First-principles data

| Formula | Case | Functional | Remark | Result |
|---|---|---|---|---|
| (0001)-oriented α-Al2O3 with a hydroxylated surface (15.3 bridging OH sites/nm²) | ordered monolayer of the silanetriol C6H8O3Si (O-H* + R-Si(OH)3 → O-Si(OH)2R* + H2O, R = phenyl), 3.41 molecules per nm², 2 per cell | BEEF-vdW on rev-vdW-DF2 geometries | not checked against measurements; the silanes aren't cross-linked | monolayer formation energy per molecule from the uncoated substrate and the vapor (negative values favorable) 0.09 eV |
| unfunctionalized TiN(100) | ordered monolayer of the alkyne C6H10 (R-C≡CH → RCC* + ½ H2, R = butyl), 4.48 molecules per nm², 2 per cell | BEEF-vdW on rev-vdW-DF2 geometries | not checked against measurements | monolayer formation energy per molecule from the uncoated substrate and the vapor (negative values favorable) -0.39 eV; work function of the unfunctionalized surface 3.14 eV |
| clean Cu(111) | ordered monolayer of the alcohol C8H18O (R-OH → RO* + ½ H2, R = octyl), 5.21 molecules per nm², 2 per cell | rev-vdW-DF2 | not checked against measurements | monolayer formation energy per molecule from the uncoated substrate and the vapor (negative values favorable) -0.74 eV; energy change per unit area on reaction of the gas with the uncoated surface (negative if energy is released) -3.9 eV/nm²; work function of the unfunctionalized surface 5.07 eV |
| clean Ru(0001) | ordered monolayer of the carboxylic acid C13H26O2 (R-COOH → RCOO* + ½ H2, R = dodecyl), 3.97 molecules per nm², 1 per cell | r2SCAN+rVV10 on rev-vdW-DF2 geometries | not checked against measurements | monolayer formation energy per molecule from the uncoated substrate and the vapor (negative values favorable) -2.39 eV; work function of the unfunctionalized surface 5.17 eV |
| (001) face of bare monoclinic HfO2 | ordered monolayer of the thiol C8H18S (R-SH → RS* + H*, R = octyl, H* on a surface anion), 2.53 molecules per nm², 2 per cell | BEEF-vdW on rev-vdW-DF2 geometries | not checked against measurements; includes a rearrangement of the surface | monolayer formation energy per molecule from the uncoated substrate and the vapor (negative values favorable) -1.58 eV |
| unfunctionalized Cu2O(111) | ordered monolayer of the phosphonic acid C6H6F9O3P (R-PO(OH)2 → RPO3H* + H*, R = 1H,1H,2H,2H-perfluorohexyl, H* on a surface anion), 1.61 molecules per nm², 1 per cell | BEEF-vdW on rev-vdW-DF2 geometries | not checked against measurements; a non-stoichiometric surface may be more stable; protons moved, so the layer isn't quite the equation's product; includes a rearrangement of the surface | monolayer formation energy per molecule from the uncoated substrate and the vapor (negative values favorable) -2.36 eV |
| pristine (101) face of TiO2 in the anatase structure | ordered monolayer of the phosphonic acid C2H7O3P (R-PO(OH)2 → RPO3H* + H*, R = ethyl, H* on a surface anion), 5.17 molecules per nm², 2 per cell | r2SCAN+rVV10 on rev-vdW-DF2 geometries | not checked against measurements; protons moved, so the layer isn't quite the equation's product | monolayer formation energy per molecule from the uncoated substrate and the vapor (negative values favorable) -2.19 eV |
| clean Mo(110) | ordered monolayer of the sulfonic acid C8H18O3S (R-SO3H → RSO3* + ½ H2, R = octyl), 3.58 molecules per nm², 1 per cell | optB88-vdW on rev-vdW-DF2 geometries | not checked against measurements | monolayer formation energy per molecule from the uncoated substrate and the vapor (negative values favorable) -3.38 eV |
| clean W(110) | ordered monolayer of the phosphonic acid C6H7O3P (R-PO(OH)2 → RPO3* + H2, R = phenyl), 3.54 molecules per nm², 1 per cell | rev-vdW-DF2 | not checked against measurements | monolayer formation energy per molecule from the uncoated substrate and the vapor (negative values favorable) -3.62 eV; energy change per unit area on reaction of the gas with the uncoated surface (negative if energy is released) -12.8 eV/nm²; work function of the unfunctionalized surface 5.11 eV |
| bare Co(0001) | ordered monolayer of the carboxylic acid C3H6O2 (R-COOH → RCOO* + ½ H2, R = ethyl), 5.44 molecules per nm², 2 per cell | optB88-vdW on rev-vdW-DF2 geometries | not checked against measurements | monolayer formation energy per molecule from the uncoated substrate and the vapor (negative values favorable) -1.26 eV |
| bare Ta(110) | ordered monolayer of the thiol C4H10S (R-SH → RS* + ½ H2, R = butyl), 4.35 molecules per nm², 1 per cell | BEEF-vdW on rev-vdW-DF2 geometries | not checked against measurements | monolayer formation energy per molecule from the uncoated substrate and the vapor (negative values favorable) -2.71 eV; work function of the unfunctionalized surface 5.01 eV |
| Ge(100)-(2×1):H with one H per dimer Ge | ordered monolayer of the alkyne C14H26 (Ge-H* + R-C≡CH → Ge-CH=CHR*, R = dodecyl), 3.13 molecules per nm², 1 per cell | rev-vdW-DF2 | not checked against measurements | monolayer formation energy per molecule from the uncoated substrate and the vapor (negative values favorable) -2.85 eV; energy change per unit area on reaction of the gas with the uncoated surface (negative if energy is released) -8.9 eV/nm² |